Computed values

Within optB86b-vdW on r2SCAN geometries, Cr migration by the vacancy mechanism in TiSi [Pnma] (on Ti's site, paired with a vacancy of Ti, axes b < c < a) (remark: not checked against measurements) is found to have a solute-vacancy binding energy (positive if they attract) of 0.25 eV.
Within optB86b-vdW on r2SCAN geometries, vacancy-mediated migration of germanium in hexagonal Ti2AlN [P63/mmc, no. 194] (occupying the Al lattice site, associated with a missing Al atom) (remark: not checked against measurements) is found to have a solute-vacancy binding energy (positive if they attract) of 0.20 eV.